Relaxed structures from a DFT study of Pt(MeCp)Me3 adsorbed on Si(111), with one CH3 on each top Si atom

They can include metastable forms and reference structures, such as a clean host or a free molecule. Learned potentials proposed many of the starting structures, and made any amorphous part.

A slab (C18H52PtSi54), relaxed in r2SCAN+rVV10 with the first 27 atoms held:
125
Lattice="11.531 0 0 -5.7655 9.9862 0 0 0 32" pbc="T T F"
H 1.919 1.111 5
H 5.762 1.111 5
H 9.606 1.111 5
H -0.003 4.44 5
H 3.841 4.44 5
H 7.684 4.44 5
H -1.925 7.769 5
H 1.919 7.769 5
H 5.762 7.769 5
Si 1.922 1.11 6.495
Si 5.766 1.11 6.495
Si 9.609 1.11 6.495
Si 0 4.438 6.495
Si 3.844 4.438 6.495
Si 7.687 4.438 6.495
Si -1.922 7.767 6.495
Si 1.922 7.767 6.495
Si 5.766 7.767 6.495
Si 0 0 7.28
Si 3.844 0 7.28
Si 7.687 0 7.28
Si -1.922 3.329 7.28
Si 1.922 3.329 7.28
Si 5.766 3.329 7.28
Si -3.844 6.657 7.28
Si 0 6.657 7.28
Si 3.844 6.657 7.28
Si -0.001 0.001 9.628
Si 3.842 0.002 9.628
Si 7.687 0.001 9.629
Si -1.923 3.329 9.629
Si 1.921 3.328 9.629
Si 5.765 3.329 9.63
Si -3.845 6.658 9.629
Si -0.001 6.658 9.629
Si 3.843 6.657 9.629
Si -0.001 2.219 10.416
Si 3.844 2.22 10.416
Si 7.687 2.219 10.416
Si -1.923 5.548 10.413
Si 1.922 5.546 10.412
Si 5.766 5.548 10.416
Si -3.845 8.878 10.413
Si -0.001 8.878 10.411
Si 3.844 8.877 10.413
Si -0.002 2.216 12.767
Si 3.842 2.22 12.768
Si 7.687 2.218 12.768
Si -1.923 5.545 12.762
Si 1.922 5.543 12.761
Si 5.765 5.548 12.767
Si -3.847 8.878 12.762
Si -0.001 8.877 12.76
Si 3.845 8.875 12.762
Si -1.924 7.767 13.545
Si 1.922 7.763 13.54
Si 1.921 1.109 13.559
Si 5.764 1.109 13.556
Si 9.608 1.105 13.56
Si -0.001 4.436 13.552
Si 3.844 4.439 13.56
Si 7.687 4.437 13.558
Si 5.767 7.766 13.557
C 1.921 7.765 15.441
C 1.92 1.115 15.465
C 5.772 1.11 15.463
C 9.611 1.099 15.467
C -0.007 4.446 15.458
C 3.843 4.445 15.465
C 7.694 4.438 15.466
C -1.924 7.777 15.45
C 5.772 7.769 15.462
H 6.4 0.303 15.846
H -1.02 4.325 15.847
H 0.39 5.389 15.837
H -1.286 6.984 15.845
H 2.599 7.01 15.843
H -2.931 7.627 15.846
H 0.923 7.556 15.831
H -1.554 8.73 15.83
H 2.237 8.733 15.832
H 2.526 0.298 15.861
H 10.21 0.272 15.855
H 0.907 0.999 15.855
H 4.766 0.975 15.864
H 8.598 0.991 15.859
H 10.027 2.029 15.861
H 2.324 2.051 15.853
H 6.164 2.052 15.851
H 0.609 3.64 15.863
H 4.455 3.632 15.86
H 8.293 3.612 15.853
H 2.832 4.324 15.859
H 6.681 4.335 15.86
H 4.239 5.384 15.855
H 8.113 5.368 15.855
H 6.369 6.943 15.853
H 4.761 7.666 15.859
H 6.189 8.699 15.854
H -0.002 8.747 17.628
H 1.82 5.777 17.709
H 3.392 8.761 17.874
H -0.77 5.98 18.077
H 4.233 7.271 18.349
H 3.209 5.366 18.735
C 2.17 5.697 18.739
H -2.228 6.731 18.721
C 3.659 8.122 18.718
C 0.119 8.63 18.693
C -1.214 6.411 18.977
H 7.055 0.459 19.278
H 1.566 4.958 19.272
H 4.277 8.687 19.418
C -0.415 7.563 19.482
C 0.78 9.541 19.573
H -1.288 5.625 19.728
Pt 1.927 7.521 19.655
H 4.113 6.364 20.63
C -0.061 7.811 20.835
C 0.676 9.041 20.893
C 3.204 6.759 21.082
H 2.7 5.958 21.627
H -0.325 7.187 21.676
H 3.473 7.558 21.775
H 1.073 9.504 21.782

A slab (C18H52PtSi54), relaxed in r2SCAN+rVV10 with the first 27 atoms held:
125
Lattice="11.531 0 0 -5.7655 9.9862 0 0 0 32" pbc="T T F"
H 1.919 1.111 5
H 5.762 1.111 5
H 9.606 1.111 5
H -0.003 4.44 5
H 3.841 4.44 5
H 7.684 4.44 5
H -1.925 7.769 5
H 1.919 7.769 5
H 5.762 7.769 5
Si 1.922 1.11 6.495
Si 5.766 1.11 6.495
Si 9.609 1.11 6.495
Si 0 4.438 6.495
Si 3.844 4.438 6.495
Si 7.687 4.438 6.495
Si -1.922 7.767 6.495
Si 1.922 7.767 6.495
Si 5.766 7.767 6.495
Si 0 0 7.28
Si 3.844 0 7.28
Si 7.687 0 7.28
Si -1.922 3.329 7.28
Si 1.922 3.329 7.28
Si 5.766 3.329 7.28
Si -3.844 6.657 7.28
Si 0 6.657 7.28
Si 3.844 6.657 7.28
Si 0.001 0 9.628
Si 3.843 0 9.627
Si 7.687 0 9.629
Si -1.923 3.328 9.63
Si 1.921 3.328 9.629
Si 5.765 3.327 9.629
Si -0.001 6.657 9.629
Si 3.844 6.657 9.629
Si 7.686 6.657 9.629
Si 0 2.218 10.416
Si 3.843 2.218 10.414
Si 7.687 2.218 10.417
Si -1.922 5.548 10.415
Si 1.921 5.547 10.412
Si 5.766 5.546 10.414
Si -3.842 8.876 10.413
Si -0.001 8.877 10.412
Si 3.845 8.877 10.411
Si -0.001 2.214 12.767
Si 3.843 2.215 12.764
Si 7.688 2.218 12.768
Si -1.923 5.546 12.765
Si 1.921 5.543 12.761
Si 5.767 5.546 12.763
Si -3.842 8.874 12.763
Si -0.003 8.876 12.762
Si 3.846 8.877 12.759
Si 3.845 4.435 13.548
Si 1.923 7.766 13.538
Si 5.767 7.765 13.549
Si 1.921 1.105 13.558
Si 5.766 1.108 13.557
Si 9.609 1.105 13.561
Si -0.002 4.434 13.553
Si 7.688 4.436 13.56
Si -1.921 7.765 13.559
C 1.927 7.785 15.441
C 5.784 7.757 15.449
C 1.918 1.099 15.465
C 5.758 1.115 15.465
C 9.61 1.1 15.468
C -0.005 4.444 15.459
C 3.83 4.432 15.453
C 7.69 4.438 15.466
C -1.911 7.77 15.467
H 2.822 4.236 15.826
H 0.374 5.395 15.837
H 2.603 7.028 15.842
H 6.425 6.96 15.828
H 0.927 7.594 15.836
H 6.157 8.703 15.846
H 2.258 8.756 15.814
H 2.521 0.276 15.853
H 6.355 0.293 15.863
H 10.199 0.268 15.86
H 0.905 0.985 15.854
H 4.742 1.01 15.85
H 8.596 1.004 15.86
H 2.327 2.031 15.861
H 6.17 2.048 15.853
H 10.033 2.026 15.861
H 0.622 3.646 15.862
H 8.292 3.616 15.857
H 4.49 3.66 15.853
H -1.014 4.308 15.851
H 6.678 4.329 15.858
H 4.156 5.394 15.853
H 8.099 5.371 15.859
H -1.31 6.946 15.855
H 4.786 7.597 15.86
H -2.922 7.665 15.865
H -1.493 8.702 15.851
H 1.988 5.596 17.549
H 5.472 5.575 17.749
H 3.654 8.55 17.786
H 1.202 8.306 18.206
H 6.373 6.936 18.448
H 5.256 8.772 18.518
C 2.145 5.64 18.614
C 5.724 6.09 18.677
C 4.212 8.537 18.725
H -0.22 7.504 18.866
H 3.346 3.801 19.028
C 0.802 7.819 19.096
H 6.256 5.403 19.339
C 2.838 4.676 19.405
H 3.804 9.295 19.398
C 1.631 6.645 19.495
Pt 3.98 6.686 19.594
H 0.754 8.556 19.898
H 6.096 7.952 20.588
C 2.775 5.079 20.761
C 2.028 6.303 20.813
C 5.249 7.433 21.037
H 3.2 4.556 21.603
H 5.621 6.607 21.645
H 1.791 6.867 21.703
H 4.698 8.132 21.667

A slab (C18H52PtSi54), relaxed in r2SCAN+rVV10 with the first 27 atoms held:
125
Lattice="11.531 0 0 -5.7655 9.9862 0 0 0 32" pbc="T T F"
H 1.919 1.111 5
H 5.762 1.111 5
H 9.606 1.111 5
H -0.003 4.44 5
H 3.841 4.44 5
H 7.684 4.44 5
H -1.925 7.769 5
H 1.919 7.769 5
H 5.762 7.769 5
Si 1.922 1.11 6.495
Si 5.766 1.11 6.495
Si 9.609 1.11 6.495
Si 0 4.438 6.495
Si 3.844 4.438 6.495
Si 7.687 4.438 6.495
Si -1.922 7.767 6.495
Si 1.922 7.767 6.495
Si 5.766 7.767 6.495
Si 0 0 7.28
Si 3.844 0 7.28
Si 7.687 0 7.28
Si -1.922 3.329 7.28
Si 1.922 3.329 7.28
Si 5.766 3.329 7.28
Si -3.844 6.657 7.28
Si 0 6.657 7.28
Si 3.844 6.657 7.28
Si -0.001 0 9.629
Si 3.844 0 9.629
Si 7.685 0.001 9.628
Si -1.922 3.328 9.629
Si 1.922 3.329 9.629
Si 5.764 3.328 9.627
Si -0.001 6.657 9.63
Si 3.842 6.657 9.629
Si 7.687 6.657 9.629
Si 0.001 2.22 10.414
Si 3.844 2.218 10.415
Si 7.686 2.22 10.414
Si -1.922 5.546 10.415
Si 1.922 5.547 10.418
Si 5.765 5.546 10.412
Si -3.843 8.876 10.413
Si 0 8.876 10.416
Si 3.842 8.877 10.41
Si -0.002 2.219 12.764
Si 3.845 2.218 12.765
Si 7.685 2.219 12.763
Si -1.923 5.545 12.766
Si 1.92 5.546 12.769
Si 5.765 5.543 12.761
Si -3.842 8.876 12.762
Si 0.002 8.876 12.767
Si 3.839 8.876 12.758
Si 9.607 1.108 13.549
Si 5.763 7.765 13.536
Si 1.921 1.109 13.55
Si 5.767 1.108 13.559
Si -0.001 4.436 13.561
Si 3.843 4.436 13.558
Si 7.686 4.437 13.559
Si -1.919 7.765 13.553
Si 1.924 7.765 13.561
C 9.606 1.128 15.449
C 5.744 7.759 15.438
C 1.933 1.099 15.456
C 5.776 1.109 15.466
C 0 4.437 15.467
C 3.844 4.425 15.466
C 7.679 4.444 15.467
C -1.922 7.757 15.459
C 1.931 7.77 15.468
H 2.603 0.322 15.829
H 8.6 0.979 15.847
H 9.976 2.083 15.826
H 4.443 3.598 15.85
H -1.295 6.952 15.849
H 6.417 6.997 15.836
H -2.933 7.605 15.84
H 4.74 7.551 15.811
H 6.05 8.727 15.838
H 6.382 0.288 15.854
H 10.243 0.344 15.862
H 0.937 0.906 15.857
H 4.766 0.997 15.863
H 6.189 2.042 15.853
H 2.277 2.057 15.853
H 0.599 3.613 15.858
H 8.277 3.622 15.865
H -1.012 4.328 15.862
H 2.83 4.317 15.855
H 6.664 4.34 15.853
H 0.414 5.368 15.858
H 4.259 5.353 15.864
H 8.093 5.377 15.855
H 2.522 6.941 15.86
H 0.918 7.674 15.864
H -1.547 8.699 15.861
H 2.357 8.696 15.858
H -3.959 8.877 17.525
H 0.057 1.935 17.771
H 4.21 8.82 17.764
H 5.67 6.813 18.229
H 9.946 1.972 18.447
H 8.951 0.068 18.525
C -4.062 9 18.59
C -0.528 1.864 18.69
C 3.935 9.284 18.713
H 7.099 6.015 18.88
H 2.662 0.997 18.966
C 6.305 6.73 19.113
C 2.182 0.114 19.361
H -0.234 2.668 19.368
H 3.508 8.528 19.375
C -4.644 8.05 19.49
Pt 11.405 0.054 19.586
H 5.707 6.316 19.926
H 9.233 1.204 20.599
C -3.877 9.854 20.725
C -4.536 8.581 20.801
C 10.11 0.734 21.04
H 2.132 0.51 21.556
H 10.629 1.463 21.663
H 6.647 8.099 21.702
H 4.025 9.876 21.653

A slab (C18H52PtSi54), relaxed in r2SCAN+rVV10 with the first 27 atoms held:
125
Lattice="11.531 0 0 -5.7655 9.9862 0 0 0 32" pbc="T T F"
H 1.919 1.111 5
H 5.762 1.111 5
H 9.606 1.111 5
H -0.003 4.44 5
H 3.841 4.44 5
H 7.684 4.44 5
H -1.925 7.769 5
H 1.919 7.769 5
H 5.762 7.769 5
Si 1.922 1.11 6.495
Si 5.766 1.11 6.495
Si 9.609 1.11 6.495
Si 0 4.438 6.495
Si 3.844 4.438 6.495
Si 7.687 4.438 6.495
Si -1.922 7.767 6.495
Si 1.922 7.767 6.495
Si 5.766 7.767 6.495
Si 0 0 7.28
Si 3.844 0 7.28
Si 7.687 0 7.28
Si -1.922 3.329 7.28
Si 1.922 3.329 7.28
Si 5.766 3.329 7.28
Si -3.844 6.657 7.28
Si 0 6.657 7.28
Si 3.844 6.657 7.28
Si -0.001 0 9.63
Si 3.843 0 9.629
Si 7.687 0 9.628
Si -1.922 3.331 9.628
Si 1.921 3.33 9.629
Si 5.764 3.33 9.628
Si -3.844 6.658 9.63
Si 0.001 6.657 9.629
Si 3.842 6.657 9.629
Si 0 2.22 10.414
Si 3.843 2.22 10.414
Si 7.688 2.22 10.409
Si -1.921 5.55 10.415
Si 1.922 5.547 10.419
Si 5.764 5.549 10.414
Si -3.844 8.877 10.416
Si 0 8.876 10.414
Si 3.844 8.876 10.415
Si 0 2.219 12.764
Si 3.842 2.219 12.763
Si 7.689 2.22 12.756
Si 1.923 5.548 12.772
Si 5.764 5.548 12.764
Si -1.917 5.553 12.765
Si -3.844 8.875 12.766
Si 0.001 8.878 12.763
Si 3.843 8.873 12.765
Si 5.768 1.113 13.546
Si 9.609 1.108 13.549
Si 7.691 4.44 13.543
Si 1.921 1.108 13.554
Si 0 4.437 13.559
Si 3.846 4.435 13.561
Si -1.92 7.771 13.56
Si 1.921 7.768 13.562
Si 5.766 7.766 13.558
C 5.773 1.099 15.447
C 7.674 4.433 15.449
C 1.913 1.115 15.458
C 9.598 1.111 15.456
C -0.008 4.437 15.467
C 3.853 4.423 15.47
C -1.919 7.776 15.467
C 1.922 7.767 15.468
C 5.764 7.766 15.464
H 6.376 0.274 15.828
H 0.902 0.982 15.846
H 4.764 0.977 15.842
H 8.581 0.991 15.834
H 9.997 2.049 15.845
H 2.298 2.06 15.846
H 8.274 3.611 15.844
H 6.652 4.311 15.811
H 2.536 0.315 15.862
H 10.203 0.296 15.857
H 6.179 2.026 15.858
H 0.595 3.617 15.861
H 4.449 3.59 15.85
H -1.023 4.324 15.852
H 2.841 4.317 15.864
H 4.274 5.349 15.867
H 0.397 5.372 15.858
H 8.069 5.366 15.856
H 2.526 6.945 15.857
H 6.372 6.948 15.856
H -1.313 6.958 15.861
H 4.751 7.649 15.854
H -2.931 7.665 15.86
H 0.91 7.655 15.861
H -1.51 8.712 15.854
H 2.33 8.699 15.864
H 6.169 8.701 15.856
H 3.84 1.807 17.836
H 8.598 2.364 17.935
H 7.243 0.298 18.017
H 6.279 3.867 17.999
H 3.953 0.061 18.147
H 0.099 9.191 18.264
C 3.92 1.046 18.614
C 0.8 9.862 18.763
C 8.735 2.583 18.994
C 6.322 3.54 19.027
H 9.425 3.428 19.071
H 3.043 1.099 19.262
H 9.21 1.719 19.461
H 1.378 9.29 19.492
C 7.438 2.911 19.649
Pt 5.615 1.432 19.718
H 4.332 4.16 19.855
C 5.301 3.712 20.017
H -1.194 9.065 20.371
C -0.878 9.933 20.948
C 7.099 2.675 21.013
C 5.78 3.185 21.238
H 4.034 0.333 21.506
H -0.092 9.633 21.643
H 7.745 2.225 21.752
H 5.24 3.155 22.172

A slab (C18H52PtSi54), relaxed in r2SCAN+rVV10 with the first 27 atoms held:
125
Lattice="11.531 0 0 -5.7655 9.9862 0 0 0 32" pbc="T T F"
H 1.919 1.111 5
H 5.762 1.111 5
H 9.606 1.111 5
H -0.003 4.44 5
H 3.841 4.44 5
H 7.684 4.44 5
H -1.925 7.769 5
H 1.919 7.769 5
H 5.762 7.769 5
Si 1.922 1.11 6.495
Si 5.766 1.11 6.495
Si 9.609 1.11 6.495
Si 0 4.438 6.495
Si 3.844 4.438 6.495
Si 7.687 4.438 6.495
Si -1.922 7.767 6.495
Si 1.922 7.767 6.495
Si 5.766 7.767 6.495
Si 0 0 7.28
Si 3.844 0 7.28
Si 7.687 0 7.28
Si -1.922 3.329 7.28
Si 1.922 3.329 7.28
Si 5.766 3.329 7.28
Si -3.844 6.657 7.28
Si 0 6.657 7.28
Si 3.844 6.657 7.28
Si 3.844 0.001 9.629
Si 7.686 0 9.628
Si 11.53 0 9.629
Si 1.921 3.329 9.63
Si 5.765 3.329 9.629
Si 9.608 3.328 9.629
Si -3.845 6.658 9.629
Si 0 6.657 9.629
Si 3.842 6.658 9.629
Si 0 2.218 10.414
Si 3.844 2.219 10.416
Si 7.687 2.218 10.414
Si -1.922 5.547 10.413
Si 1.922 5.547 10.416
Si 5.765 5.548 10.412
Si -3.843 8.877 10.413
Si 0 8.876 10.415
Si 3.842 8.877 10.413
Si -0.001 2.217 12.764
Si 3.843 2.219 12.767
Si 7.686 2.214 12.764
Si -1.921 5.545 12.762
Si 1.925 5.547 12.768
Si 5.764 5.547 12.761
Si -3.846 8.877 12.763
Si -0.001 8.874 12.765
Si 3.841 8.876 12.762
Si 7.686 4.435 13.545
Si -1.925 7.765 13.55
Si 5.764 7.766 13.549
Si 1.921 1.109 13.557
Si 5.764 1.106 13.557
Si 9.609 1.107 13.558
Si 0.002 4.436 13.552
Si 3.846 4.438 13.562
Si 1.922 7.765 13.559
C 7.674 4.442 15.45
C 5.76 7.783 15.449
C 1.928 1.113 15.462
C 5.767 1.1 15.465
C 9.605 1.11 15.465
C -0.005 4.429 15.458
C 3.854 4.44 15.469
C -1.915 7.757 15.456
C 1.927 7.764 15.466
H 2.545 0.301 15.85
H 6.369 0.275 15.85
H -1.019 4.281 15.834
H 6.665 4.277 15.831
H 8.021 5.402 15.834
H -1.27 6.96 15.832
H 4.754 7.628 15.843
H -1.542 8.706 15.847
H 6.124 8.738 15.83
H 10.206 0.289 15.86
H 0.921 0.985 15.864
H 4.754 0.99 15.856
H 8.591 1.002 15.852
H 6.179 2.03 15.86
H 10.016 2.043 15.854
H 2.328 2.052 15.85
H 0.617 3.622 15.851
H 4.442 3.607 15.858
H 8.319 3.658 15.854
H 2.841 4.348 15.865
H 0.371 5.37 15.862
H 4.285 5.364 15.861
H 2.534 6.944 15.855
H 6.4 6.999 15.86
H -2.916 7.597 15.861
H 0.915 7.648 15.859
H 2.335 8.698 15.856
H -2.065 5.348 17.677
H -3.879 8.816 17.688
H 6.429 5.558 17.891
H -1.129 7.787 18.289
H 5.405 6.911 18.418
C -1.996 5.773 18.665
C 6.121 6.159 18.749
C -4.277 8.793 18.703
H 6.171 8.913 18.662
C -1.486 7.051 18.994
H -3.851 9.618 19.278
H 5.641 5.512 19.487
Pt -3.731 7.016 19.586
C -2.389 5.136 19.89
H 8.722 4.146 19.985
C -1.565 7.219 20.409
H 5.538 7.887 20.687
C -2.11 6.017 20.966
H -1.233 8.08 20.969
C 6.51 7.593 21.082
H -4.586 8.436 21.622
H 6.376 6.751 21.764
C -2.327 5.743 22.414
H 8.471 4.948 22.558
H -1.394 5.427 22.888
H -2.68 6.632 22.939
